Computed values

DFT-HSE06 run on KNa3I4 [Cmmm] finished: enthalpy of formation = -1.50 eV per atom
WC run on BaMoSe3 [Pm-3m] finished: enthalpy of formation = -0.87 eV per atom
DFT-r2SCAN run on Zn3Se2S [Pm] finished: enthalpy of formation = -0.88 eV per atom
DFT-r2SCAN run on chalcopyrite CdSiAs2 [I-42d] finished: enthalpy of formation = -0.20 eV per atom [observed: formation enthalpy -74.5 kJ/mol]
DFT-r2SCAN run on Cd4SeSPo2 [Ama2] finished: enthalpy of formation = -0.54 eV per atom
PET-OMat-S (machine-learned potential) run on PbHg5S4Se2 [P3m1] finished: enthalpy of formation = -0.17 eV per atom
DFT-r2SCAN run on SrCu3O4 [Pm-3n] finished: enthalpy of formation = -1.29 eV per atom
PET-OMat-S (machine-learned potential) run on AgFe2GaTe4 [Aem2] (remark: not the ground state) finished: enthalpy of formation = 0.02 eV per atom
DFT (LDA) run on Rh2Al3 [Fddd] (remark: doubtful: it includes the strain energy of another functional's geometry) finished: enthalpy of formation = -0.85 eV per atom
PET-OMat-S (machine-learned potential) run on Ti3Co3RuAl [C222_1] finished: enthalpy of formation = -0.56 eV per atom
MS0 run on Cd2SnSiAs4 [I-42m] (remark: doubtful: it includes the strain energy of another functional's geometry) finished: enthalpy of formation = -0.08 eV per atom
optB88-vdW run on Ni7LiCu4 [Pmm2] (remark: doubtful: it includes the strain energy of another functional's geometry) finished: enthalpy of formation = 0.01 eV per atom
PET-OMat-S (machine-learned potential) run on ScNbMnFe [F-43m] finished: enthalpy of formation = -0.07 eV per atom
rVV10 run on CO2 [Cmce] finished: enthalpy of formation = -1.44 eV per atom
SevenNet-l3i5 (machine-learned potential) run on GeSe3 [P2_1/m] (remark: doubtful: it includes the strain energy of another functional's geometry) finished: enthalpy of formation = 0.02 eV per atom
BLYP run on CrIr2Te4 [C2/m] (remark: doubtful: it includes the strain energy of another functional's geometry) finished: enthalpy of formation = 0.10 eV per atom
PET-MAD-S 1.6 (machine-learned potential) run on Ag5Sn [Amm2] finished: enthalpy of formation = 0.05 eV per atom
DFT-HSE06 run on Pt16BiP [C2/m] finished: enthalpy of formation = -0.05 eV per atom
SCAN run on BaFeSbO6 [P312], ferromagnetic configuration (remark: doubtful: it includes the strain energy of another functional's geometry) finished: enthalpy of formation = -1.95 eV per atom
DFT (LDA) run on C13H10N4Se5 [C2] (remark: doubtful: it includes the strain energy of another functional's geometry) finished: enthalpy of formation = 0.15 eV per atom
mBEEF run on Au4SrAs2 [R-3m] finished: enthalpy of formation = -0.41 eV per atom
DFT-PBEsol run on ScHf2Ru9 [R-3m] finished: enthalpy of formation = -0.13 eV per atom
DFT-HSE06 run on ZrAg6Al [P4/mmm] finished: enthalpy of formation = -0.01 eV per atom
DFT-HSE06 run on CoPt4Fe3 [I4/mmm] (remark: not the ground state; doubtful: it includes the strain energy of another functional's geometry) finished: enthalpy of formation = -0.51 eV per atom
r²SCAN+SOC run on V5Zn2Al [I4/mmm] (remark: doubtful: it includes the strain energy of another functional's geometry) finished: enthalpy of formation = -0.11 eV per atom
DFT-r2SCAN run on Y2CuAgSe4 [C2/m], C2/m order with 100% unlike pairs finished: enthalpy of formation = -1.42 eV per atom
DFT-r2SCAN run on Ga6AlN3P4 [R3m] finished: enthalpy of formation = -0.38 eV per atom
HSE06+D3(BJ) run on C8O4S2 [Pca21] (remark: doubtful: it includes the strain energy of another functional's geometry) finished: enthalpy of formation = -0.08 eV per atom
DFT-HSE06 run on Ti3ZrC3 [Cmcm] finished: enthalpy of formation = -0.90 eV per atom
r²SCAN+rVV10 run on Ti2TaV3C4 [P-3m1] finished: enthalpy of formation = -0.62 eV per atom
vdW-DF3-opt2 run on InSbSe2Te [P3m1] finished: enthalpy of formation = -0.35 eV per atom
DFT-HSE06 run on Sr2ScAuS6 [Fm-3m] (remark: doubtful: it includes the strain energy of another functional's geometry) finished: enthalpy of formation = -0.98 eV per atom